First-principles data

C$_{14}$H$_{8}$MnN$_{8}$ (space group C2/c) by r2SCAN+rVV10 → largest spin moment within a sphere 4.16 μB
silver zinc fluoride (AgZn$_{2}$F$_{6}$) (space group C2/m) by DFT (r2SCAN) → largest spin moment within a sphere 0.57 μB
cerium nickel plutonium oxide (CeNiPuO$_{6}$) (space group P-31c) by r2SCAN+U → largest spin moment within a sphere 2.15 μB
As1 Fe3 N1 (space group I4/mcm) by DFT (r2SCAN) → largest spin moment within a sphere 2.77 μB, best other order less best altermagnet -45 meV per magnetic atom
manganese gallium aluminum carbide (Mn$_{4}$GaAlC$_{2}$) (space group P-6m2) by DFT (r2SCAN) → largest spin moment within a sphere 2.40 μB, mean spin splitting in the top 1 eV of filled states 0.034 eV, mean spin splitting in the bottom 1 eV of empty states 0.019 eV, largest spin polarisation of a current 0.0 %, best other order less best altermagnet 14 meV per magnetic atom
rubidium lithium neptunium selenide (Rb$_{2}$LiNp$_{2}$Se$_{6}$) (space group C2/m) by r2SCAN+rVV10 → largest spin moment within a sphere 2.83 μB
iron nitride (Fe$_{3}$N$_{2}$) (space group Pbcm) by DFT (r2SCAN) → largest spin moment within a sphere 2.94 μB, best other order less best altermagnet -112 meV per magnetic atom
Sc-Fe-Sn compound Sc$_{3}$Fe$_{2}$Sn$_{4}$ (space group C2/m) by DFT (r2SCAN) → largest spin moment within a sphere 2.66 μB
Sc2CoP (space group Amm2) by DFT (r2SCAN) → largest spin moment within a sphere 1.21 μB
Ce2 Cl2 Si1 (space group R-3m) by r2SCAN+rVV10 → largest spin moment within a sphere 1.01 μB
Cl6 Cu9 O14 Se4 (space group P1) by r2SCAN+U → largest spin moment within a sphere 0.71 μB
As2 Cu1 F8 (space group C2/m) by r2SCAN+U+rVV10 → largest spin moment within a sphere 0.76 μB